Calculated properties

- Fe6Co2N, (101) film, about 8 Å thick (on the ordered crystal's own axes), with Ni for the outermost Co: PBEsol+DMFT largest lasting magnetic moment of any d shell in the paramagnetic regime 2.236 μ_B, maximum instantaneous local moment of a d shell 2.592 μ_B
- Sc<sub>3</sub>CoCu<sub>2</sub> in P4/mmm, No. 123: PBEsol+DMFT largest lasting magnetic moment of any d shell in the paramagnetic regime 0.331 μ_B, maximum instantaneous local moment of a d shell 1.453 μ_B, quasiparticle mass enhancement 1/Z 1.282
- Fe<sub>3</sub>Al (triiron aluminide) in Fm-3m, No. 225, Sb incorporated on the Al sublattice, substituted fraction x = 1/8: PBEsol+DMFT largest lasting magnetic moment of any d shell in the paramagnetic regime 2.339 μ_B, maximum instantaneous local moment of a d shell 2.619 μ_B
- Co3Si in Pm-3m, neutral Co vacancy, 32-atom cell: PBEsol+DMFT largest lasting magnetic moment of any d shell in the paramagnetic regime 0.647 μ_B, maximum instantaneous local moment of a d shell 1.549 μ_B
- Hf<sub>2</sub>MoPd in Fm-3m, No. 225: PBEsol+DMFT largest lasting magnetic moment of any d shell in the paramagnetic regime 0.022 μ_B, maximum instantaneous local moment of a d shell 1.682 μ_B, quasiparticle mass enhancement 1/Z 1.047
- LaRuIrP<sub>2</sub> in I-4m2, No. 119: PBEsol+DMFT largest lasting magnetic moment of any d shell in the paramagnetic regime 0.000 μ_B, maximum instantaneous local moment of a d shell 1.442 μ_B, quasiparticle mass enhancement 1/Z 1.028
- TiAu<sub>3</sub>Zn<sub>2</sub> in P4/mmm, No. 123: PBEsol+DMFT largest lasting magnetic moment of any d shell in the paramagnetic regime 0.564 μ_B, maximum instantaneous local moment of a d shell 1.732 μ_B
- Co<sub>4</sub>InSe<sub>8</sub> in F-43m, No. 216: PBEsol+DMFT largest lasting magnetic moment of any d shell in the paramagnetic regime 0.117 μ_B, maximum instantaneous local moment of a d shell 1.336 μ_B
- CrMn3S6 in R-3, Pb substituting for Mn (site 2 of 2), 1 in 9: PBEsol+DMFT largest lasting magnetic moment of any d shell in the paramagnetic regime 4.247 μ_B, maximum instantaneous local moment of a d shell 4.326 μ_B
- MnCo<sub>6</sub>P<sub>4</sub> in P-6m2, No. 187: PBEsol+DMFT largest lasting magnetic moment of any d shell in the paramagnetic regime 3.508 μ_B, maximum instantaneous local moment of a d shell 3.664 μ_B
- PtPd<sub>2</sub>Ni<sub>5</sub> in Pmm2, No. 25: PBEsol+DMFT largest lasting magnetic moment of any d shell in the paramagnetic regime 0.535 μ_B, maximum instantaneous local moment of a d shell 1.061 μ_B
- NbPt6In in P4/mmm, Sc substituting for Nb, 1 in 4: PBEsol+DMFT largest lasting magnetic moment of any d shell in the paramagnetic regime 0.036 μ_B, maximum instantaneous local moment of a d shell 1.691 μ_B
- Heusler TaCo<sub>2</sub>Al, W incorporated on the Co sublattice, substituted fraction x = 1/16: PBEsol+DMFT largest lasting magnetic moment of any d shell in the paramagnetic regime 0.706 μ_B, maximum instantaneous local moment of a d shell 1.499 μ_B
- Fe3GeTe2 in P63/mmc, neutral Fe vacancy (10-fold site), 36-atom cell: PBEsol+DMFT largest lasting magnetic moment of any d shell in the paramagnetic regime 2.411 μ_B, maximum instantaneous local moment of a d shell 2.662 μ_B
- CaMn<sub>2</sub>NAs in Cmcm, No. 63, neutral As-on-N antisite defect, calculated in a cell of 30 atoms: PBEsol+DMFT largest lasting magnetic moment of any d shell in the paramagnetic regime 4.348 μ_B, maximum instantaneous local moment of a d shell 4.425 μ_B
- HfZr<sub>5</sub>FeAs<sub>2</sub> in Amm2, No. 38: PBEsol+DMFT largest lasting magnetic moment of any d shell in the paramagnetic regime 0.306 μ_B, maximum instantaneous local moment of a d shell 1.781 μ_B, quasiparticle mass enhancement 1/Z 1.083